Calculated properties

When CdZn2O3 (Cmc21) (temperature: 300, grain: 20) is calculated with r²SCAN, the lattice thermal conductivity in its best direction at 300 K by the Boltzmann equation in r2SCAN is 13.56 W/(m K), the mean lattice thermal conductivity with one isotope of each element at 300 K by the Boltzmann equation in r2SCAN is 12.06 W/(m K), the share of the heat-carrying phonons' scattering that is by four-phonon collisions at 300 K by the Boltzmann equation in r2SCAN is 11.0 %, the free path beyond which half of the heat is carried at 300 K by the Boltzmann equation in r2SCAN is 65.5 nm, the lattice thermal conductivity along a at 300 K by the Boltzmann equation in r2SCAN is 10.29 W/(m K) and the lattice thermal conductivity along b at 300 K by the Boltzmann equation in r2SCAN is 10.83 W/(m K). When Bi2Si3O9 (P63/m) is calculated with HSE06, of the electrons alone, at long wavelengths, the birefringence is 0.052 and the refractive index is 1.789. When chlormanganokalite (MnK₄Cl₆) is calculated with HSE, the calculated least direct gap is 5.55 eV. When AlPt₃Fe₂ (P4/mmm) is calculated with r²SCAN, the volume is 14.0 Å³/atom. We ran r²SCAN on MgLi₂Si (P4̄3m) and found that its formation energy is -0.27 eV/atom. When Na5P3O10·6H2O (P-1) is calculated with r2SCAN+rVV10, the lowest optical vibration at Γ is 46 cm⁻¹, the highest vibration at Γ, with the longitudinal shift is 3812 cm⁻¹ and the static permittivity across the layers is 4.30. When SiTeS (Pbam) is calculated with HSE, the calculated least direct gap is 2.89 eV, the density is 2.71 g/cm³ and the energy above competing phases is 24 meV/atom. When a (0001) slab of Al₂S₃ (R3̄c) is calculated with r²SCAN, the surface energy is 0.31 J/m2. When BiSnGa (I4mm) is calculated with Meep, on r2SCAN+rVV10, the contrast of the mask's dense lines is 94.1 % and the mask's difference in best focus between two pitches is 19.4 nm. When Ni₃MnSc₂ (P6₃/mmc) is calculated with phonons alone in PBEsol, with the spins held in order, at 300 K, the phonon-limited mean free path of electrons at 300 K is 6.6 nm and the phonon-limited resistivity at 300 K is 30.26 μΩ cm. We ran strained cells' levels (r2SCAN, without spin-orbit coupling) on HgLi₂SiTe₄ (I4̄2m) and found that its electrons' deformation potential is 3.3 eV. When a (1 1 0) slab of Al₂GeTe (I4̄2d) is calculated with r2SCAN+rVV10, the surface energy is 0.79 J/m2. When Al₅NbTi₂ (P4/mmm) is calculated with r²SCAN (remark: the magnetic order is undecided), the largest atomic moment is 0.29 μB, the magnetisation is 0.03 T, the size of the spin polarisation at Fermi level is 11 % and the lead of parallel spins over the best other order is 0.0 meV per magnetic atom. When OsLaGe₃ (I4mm) is calculated with r2SCAN, for the best-conducting or the mean polarisation (remark: above a zero of ε1 at 0.68 eV that is too damped to count), the energy of the lowest plasmon for the best-conducting or the mean polarisation is 15.87 eV. When BaCaSn (Pnma) is calculated with strained cells' stresses (r2SCAN), the longitudinal modulus, as AMSET was given it is 56 GPa. When CoFeHoGe₂ (I4̄m2) is calculated with r²SCAN (remark: 4f moments left out), the net magnetic moment is 0.86 μB/atom. We ran r²SCAN on Be4Te3Se (P-4m2) and found that its lattice thermal conductivity in its best direction at 300 K by the Boltzmann equation in r2SCAN is 44.35 W/(m K). When ordered Ga₀.₅Al₀.₅N (Pna2₁) (temperature: 600, bands: hse06, carriers: holes, doping: 19) is calculated with strained cells' levels (r2SCAN, without spin-orbit coupling), the holes' deformation potential is 3.5 eV. We ran r²SCAN on Cu₂CeTl₂Se₄ (C2/m) and found that its volume is 25.4 Å³/atom. When Y2B4C (Immm) is calculated with r²SCAN, the shear modulus is 133 GPa and the Young's modulus is 314 GPa. When ScBiSe₃ (Pnma) is calculated with an optimally tuned hybrid (PBE-based, with a spin-orbit correction), the calculated excess of the least direct gap over the band gap, by the optimally tuned hybrid is 0.08 eV. We ran r²SCAN on W₃Ti (Fm3̄m) and found that its net magnetic moment is 0.00 μB/atom. We ran r²SCAN on CaMo5O8 (P21/c) and found that its net magnetic moment is 0.00 μB/atom. When WTe2 (Pmn21) is calculated with vdW-DF3-opt2, the net magnetic moment is 0.00 μB/atom.